First-principles data

solid Fe(hfac)2(thf)2 (molecular crystal, space group Pna21, 8 formula units per primitive cell) was studied in r²SCAN+rVV10//rev-vdW-DF2 (remark: the same calculation in rev-vdW-DF2 missed its lab check on differences between like compounds), where its energy of sublimation in the static-lattice approximation equals 166.8 kJ/mol and its ΔH_sub(298 K) estimated as ΔE_static − 2RT equals 161.8 kJ/mol. MoO2Cl2 on the GaN(0001) surface with three F atoms per four top-layer Ga (coverage 0.95 per nm², intact) was studied in r²SCAN+rVV10 (remark: not checked against measurements; the slab has an unscreened polarization field; a bond of the surface opens), where its Ead (negative values indicate attraction to the surface) equals -2.23 eV. Within rev-vdW-DF2, one Sr atom on a free-standing trigonal-prismatic (1H) NbS2 monolayer lacking one S atom in the upper face and the S atom directly beneath it (remark: the same calculation in r2SCAN+rVV10 missed its lab check) is found to have an ETS (through-sheet penetration, free atom = 0) of -1.15 eV, an energy of the penetration transition state referenced to bulk Sr of 0.43 eV and an energy of the penetration transition state referenced to the adatom on the pristine sheet of 3.96 eV. Within ωB97M-V/SMD//B3LYP-D4, the aqueous cleavage of the Sc-N bond of Sc(OH)F(H2O)-NHSc(OH)2(H2O) (a cluster model of ScN) by acid hydrolysis with H3O⁺ (3 further explicit waters, etchant at 1 mol/L, hydrolysis) (remark: this method missed its lab check; includes the metal's uptake of water; the metal may hold too few waters; forms with a further bridge, which can be much lower, were left out) is found to have a G(reactant complex) − G(separated reactants) at 25 °C of -133.2 kJ/mol, a Gibbs free energy of the TS relative to separated reactants, Sc-N cleavage with H transfer, at 25 °C of -75.5 kJ/mol and a Gibbs energy ΔG of the post-reactive complex relative to the reactants at infinite separation (25 °C) of -183.5 kJ/mol. Within HSE06 on r²SCAN geometries, a Ga atom (bonded to 4 O; 3.46 Å from the defect) at an O vacancy holding one H (charge +1; as H on metal; the missing O was bonded to 3 Ga; nearest metals Ga at 1.8 Å, Ga at 1.9 Å, Ga at 2.9 Å, Ga at 3.5 Å and Zn at 3.5 Å) in a-GaZnO (Ga:Zn = 2:1) (remark: such values missed their lab check; a learned potential made the glass; the sign means little, as η is near 1) is found to have a ⁷¹Ga C_Q of -8.2 MHz. Within LAK on r²SCAN+rVV10 geometries, 2H-MoTe2 (P63/mmc) with a substitutional P_Te density of 2.6×10²⁰ cm⁻³ (1% of the Te sublattice) (bulk layered crystal, periodic array of neutral dopants, at the undoped r2SCAN+rVV10 lattice, no spin-orbit coupling) (remark: not checked against measurements; the valence band edge is ill-defined) is found to have a computed average energy above Ev of the dopant-induced gap band in the minority-spin channel of 0.28 eV, a computed bottom of the in-gap minority-spin impurity band, measured from the valence band maximum of 0.27 eV, a computed upper edge of the minority-spin impurity band in the gap, measured from the valence band maximum of 0.29 eV, a minority-spin in-gap impurity band filling of 0.0 %, a weight of the minority-spin in-gap impurity states on the P site of 15 % and a degree of localisation of the minority-spin in-gap impurity band on the atoms neighbouring P of 20 %. Within r²SCAN ΔSCF, an O atom (neighbours Ga at 1.82 Å (which has 4 O), Zn at 1.87 Å (3 O), Zn at 1.90 Å (4 O); 2.38 Å from the defect) at an O vacancy holding two H (charge 0; as two H on metals; the missing O was bonded to 1 Ga and 3 Zn; nearest metals Zn at 1.7 Å, Zn at 2.0 Å, Ga at 2.3 Å, Zn at 2.9 Å and Ga at 3.2 Å) in amorphous mixed oxide of indium, gallium and zinc in the atomic proportions 1:3:2 (remark: not checked against measurements; a learned potential made the glass) is found to have an O 1s BE shift vs. mean O BE of the defect-free film of -1.13 eV. A C atom (bonded to 3 H and C; one of 3 alike) of intact adsorbed (2,4-dimethylpentadienyl)(ethylcyclopentadienyl)ruthenium on clean Ru(0001) surface (coverage 0.99 per nm²) was studied in r²SCAN ΔSCF on r²SCAN+rVV10 geometries (remark: not checked against measurements; partly dissociated, with a bond stretched by over 18%), where its core-level C 1s binding-energy shift (relative to C bonded to 3 H and C in gaseous Ru(EtCp)(dmpd), C-C 1.50 Å, after adding the adsorbate-free surface's work function) equals -0.16 eV, its initial-state part of the C 1s shift (relative to C bonded to 3 H and C in gaseous Ru(EtCp)(dmpd), C-C 1.50 Å, after adding the adsorbate-free surface's work function) equals 1.72 eV and its final-state (screening) part of the C 1s shift (relative to C bonded to 3 H and C in gaseous Ru(EtCp)(dmpd), C-C 1.50 Å, after adding the adsorbate-free surface's work function) equals -1.88 eV. An ordered monolayer of the amine C4H11N (R-NH2 → RNH2*, R = butyl) on bare WC(0001), ending in W (3.9 molecules per nm², 2 per cell) was studied in rev-vdW-DF2 (remark: not checked against measurements), where its per-molecule reaction energy ΔEr (from the uncoated surface and gaseous reactant, ΔEr < 0 favorable) equals -1.45 eV, its SAM formation energy per area vs the unfunctionalized surface and gas-phase precursor (favorable when negative) equals -5.7 eV/nm² and its work function Φ of the uncoated substrate equals 5.12 eV. Within HSE06 ΔSCF on HSE06+D3(BJ) geometries, a Hf atom (bonded to 5 O at 2.00 to 2.29 Å and 1 Hf at 3.79 Å; 2.0 Å from the defect's centre; 5.5 Å into the amorphous HfO2 from the interface) at an O vacancy (charge 0; 4.2 Å into the amorphous HfO2 from the interface) in a stack of HfO2 (amorphous) on MoS2 (monolayer) (remark: atoms' shifts narrowly missed their lab check; one small model of the interface; the frozen core made Hf's shifts 21% too large in test molecules) is found to have a ΔEB(Hf 4f) referenced to the average line position inside the a-HfO2 layer without the defect of -0.83 eV. a lone Ta adatom on stepped Os(0001) at the B step (triangular microfacet) was studied in transition-state theory on PBEsol with r²SCAN+rVV10's prefactor (remark: the same calculation in r2SCAN+rVV10 missed its lab check on barriers), where its hopping rate per path for step descent at 25 °C equals 4.7e-08 s⁻¹, its hopping rate per path for step descent at 100 °C equals 0.00043 s⁻¹, its hopping rate per path for step descent at 250 °C equals 14 s⁻¹ and its hopping rate per path for step descent at 400 °C equals 4400 s⁻¹. Within DFT-r2SCAN, an O atom (bonded to 1 In, 1 Ga and 1 Zn; 3.06 Å from the defect) at an O vacancy holding one H (charge +1; as H on metal; the missing O was bonded to 2 In and 1 Ga; nearest metals Ga at 1.9 Å, In at 2.3 Å, In at 2.3 Å, Zn at 3.0 Å and In at 3.7 Å) in amorphous mixed oxide of indium, gallium and zinc in the atomic proportions 1:2:1 (remark: such values missed their lab check; a learned potential made the glass) is found to have a ¹⁷O NMR quadrupolar coupling parameter C_Q of 5.20 MHz and an electric field gradient asymmetry parameter of 0.78. Sc solute atom at the Σ9 (221) symmetric tilt grain boundary about the [1-10] axis in body-centred cubic Mo (substituting for Mo 3.2 Å from the boundary plane, one solute atom per 0.89 nm²) was studied in DFT-r2SCAN (remark: this method missed its lab check), where its impurity segregation energy with respect to the substitutional position in bulk Mo (negative = attractive) equals -0.01 eV. A Cl atom (bonded to Ta; one of 5 alike) of intact adsorbed TaCl5 on bare, unpassivated (110) GaAs (coverage 0.74 per nm²) was studied in HSE06 ΔSCF on r²SCAN+rVV10 geometries (remark: its lab check passed, but had no case like this; less sure, as electrons probably drifted into a level that the hole pulls down), where its Cl 2p3/2 core-level binding energy (CLBE, from the surface's pre-adsorption vacuum level, aligned to one measured peak) equals 204.07 eV. One impact of a neutral 5 eV H atom on F-Si(100)(2×1) with one Si-F bond on each dimer atom (incident along the normal, aimed at a point 0.1 Å from the highest Si atom, on a line that passes 0.59 Å from F 1.5 Å above the top and 0.10 Å from Si at the top, slab at 0 K, depths below the host's highest atom, negative above it) was studied in r²SCAN molecular dynamics (remark: the total energy wasn't well conserved; one trajectory, not a mean), where its PE gain (t = 127 fs) equals 1.55 eV. Within PBE0-D3(BJ)/SMD//B3LYP-D4, the aqueous Y(OH)F(H2O)-OY(OH)2(H2O) + HF reaction (Y–O cleavage, Y2O3 cluster model) (3 further explicit waters, etchant at 1 mol/L, a path on which the metal first binds the new group) (remark: this method missed its lab check; the change with temperature is unreliable; the metal has fewer neighbors than in many solids, so may react far more easily than its film; the metal may hold too few waters; ωB97M-V's barriers on metals are below measured ones; forms with a further bridge, which can be much lower, were left out) is found to have a log₁₀(k_TST/s⁻¹) per bond (80 °C, [etchant] = 1 M) of 9.2.